First-principles data

According to PBEsol, Cu3TaTe4 (space group P-43m) has a Voigt-Reuss-Hill Poisson ratio ν_VRH of 0.232, an isotropic aggregate VP of 3.064 km s⁻¹, a polycrystalline shear wave velocity of 1.809 km s⁻¹ and a Debye temperature from elastic wave velocities of 203.6 K.
At the PBEsol level, LaPb3 (space group Pm-3m, cubic) (using the LaIn3 cell parameters) shows a Voigt-Reuss-Hill Poisson ratio ν_VRH of 0.316, an isotropic aggregate VP of 3.401 km s⁻¹, a polycrystalline shear wave velocity of 1.765 km s⁻¹ and a Debye temperature from elastic wave velocities of 198.4 K.
At the LDA level, B2 RhAl (space group Pm-3m, cubic) shows a Voigt-Reuss-Hill Poisson ratio ν_VRH of 0.301, an isotropic aggregate VP of 6.582 km s⁻¹, a polycrystalline shear wave velocity of 3.514 km s⁻¹ and a Debye temperature from elastic wave velocities of 499.0 K.
At the GFN1-xTB (tight binding) level, TiSi5N8 (space group F-43m) shows a Voigt-Reuss-Hill Poisson ratio ν_VRH of 0.240, an isotropic aggregate VP of 10.05 km s⁻¹, a polycrystalline shear wave velocity of 5.878 km s⁻¹ and a Debye temperature from elastic wave velocities of 930.4 K.
According to PBE+U, rock-salt ZnO (space group Fm-3m) has a Voigt-Reuss-Hill Poisson ratio ν_VRH of 0.332, an isotropic aggregate VP of 6.173 km s⁻¹, a polycrystalline shear wave velocity of 3.098 km s⁻¹ and a Debye temperature from elastic wave velocities of 478.3 K. When ZnO (P63mc) is measured, the transverse speed of sound is 3 km/s. When ZnO (hexagonal, point group 6mm, P63mc) is measured, the longitudinal speed of sound is 6400 m/s, or 6.4 km/s (single crystal, extensional mode). When ZnO (wurtzite, P63mc) is measured, the Poisson's ratio is 0.357 (single crystal, 293 K, Hill average from single-crystal constants, ultrasonic pulse) and the Debye temperature is 416 K (extrapolated to 0 K).
At the PBEsol level, γ-CuI (space group F-43m, cubic) shows a Voigt-Reuss-Hill Poisson ratio ν_VRH of 0.343, an isotropic aggregate VP of 3.435 km s⁻¹, a polycrystalline shear wave velocity of 1.679 km s⁻¹ and a Debye temperature from elastic wave velocities of 188.9 K. In experiments on it, the longitudinal speed of sound is 2.797 km/s (zincblende, single crystal, 300 K, Hill average of single-crystal constants, ultrasonic pulse) and the Debye temperature is 181 K (zincblende).
According to revPBE, Si has a Voigt-Reuss-Hill Poisson ratio ν_VRH of 0.209, a HV (empirical estimate) of 9.351 GPa, an isotropic aggregate VP of 8.662 km s⁻¹, a polycrystalline shear wave velocity of 5.253 km s⁻¹ and a Debye temperature from elastic wave velocities of 628.6 K. When it is measured, the Poisson's ratio is 0.22 (diamond, single crystal), the microindentation hardness is 1100 kgf/mm², or 10.79 GPa (293 K, as cast), the longitudinal speed of sound is 9.04 km/s, the transverse speed of sound is 5.84 km/s and the Debye temperature is 645 K (cubic, single crystal).
At the rev-vdW-DF2 level, C (space group Fd-3m) shows a Voigt-Reuss-Hill Poisson ratio ν_VRH of 0.069, a HV (empirical estimate) of 78.33 GPa, an isotropic aggregate VP of 17.93 km s⁻¹, a polycrystalline shear wave velocity of 12.19 km s⁻¹ and a Debye temperature from elastic wave velocities of 2214 K. Experimentally, C (Fd-3m) has a Poisson's ratio of 0.069 (diamond, polycrystal, CVD), a Vickers hardness of 10060 kgf/mm² (diamond, 298 K), a longitudinal speed of sound of 18 km/s (diamond, 293 K), a transverse speed of sound of 12.304 km/s (cubic, 0 K) and a Debye temperature of 2240 K (diamond, 0 K).